Calculated properties

Formula & Space group & Theory & Remark & Atomic volume [Å³ per atom] \\
\hline
Hf3TiBi2P2 & P3m1 & PET-OMAD-S (machine-learned potential) & - & 20.1 \\
cubic Cs₂CdNiF₆ & Fm3̄m, cubic & HSE & not the ground state & 16.4 \\
orthorhombic Ba₂Cu₂PAs & Amm2, orthorhombic & GGA-PBEsol & - & 23.6 \\
monoclinic Li₈TeSe₃O₁₆ & P2, monoclinic & GGA-PBEsol & - & 10.1 \\
Hf2ZrCo3 & P4/mmm & r²SCAN & doubtful & 16.1 \\
Sc4Li2Al3Ga & Amm2 & HSE & - & 20.0 \\
tetragonal Co₃Ni & I4/mmm, tetragonal & GGA-PBEsol & - & 10.4 \\
monoclinic MoGaO₃ & C2/c, monoclinic & HSE & not the ground state & 12.9 \\
NaCaNi4In4 & P-1 & PET-OMat-S (machine-learned potential) & - & 20.4 \\
rhombohedral VMo₄ & R3̄m, rhombohedral & r²SCAN & - & 15.1 \\
trigonal BaCa₂RuFe₂O₉ & P3m1, trigonal & r2SCAN+rVV10 & - & 11.6 \\
orthorhombic Pb₈Mg₂TeS₅Se₄ & Amm2, orthorhombic & PET-OMat-S (machine-learned potential) & - & 27.7 \\
KNaTaNbS6 & P1 & DFT-LDA & - & 21.1 \\
orthorhombic CaZn₂GaAl & Imm2, orthorhombic & r²SCAN & - & 18.8 \\
monoclinic La₄Pd₄ZnSn₃ & Pm, monoclinic & HSE & - & 23.9 \\
Fe2CoB2 & P4/mbm & GGA-PBEsol & - & 8.3 \\
trigonal BaSr₃Zn₃F₁₄ & P31m, trigonal & SevenNet-0+D3(BJ) (machine-learned potential) & - & 14.3 \\
monoclinic Ca₂Li₈AsP₃ & Pm, monoclinic & PET-OMat-S (machine-learned potential) & - & 17.0 \\
cubic BaSrCuSb & F4̄3m, cubic & vdW-DF2 & - & 35.5 \\
BaSnS3 & Pnma & HSE & - & 24.7 \\
orthorhombic ordered GaSb₀.₅P₀.₅ & Pmc2₁, orthorhombic & BEEF-vdW & - & 25.4 \\
tetragonal TiNiCo₂Al₁₀ & I4/mmm, tetragonal & EAM (force field) & doubtful: it relaxed to a cell whose proportions differ from the given one's by over 8% & 16.7 \\
tetragonal ordered CdS₀.₄Se₀.₆ & I4̄m2, tetragonal & HSE & - & 27.5 \\
orthorhombic CdZnSSe & Pmn2₁, orthorhombic & r²SCAN & - & 24.0 \\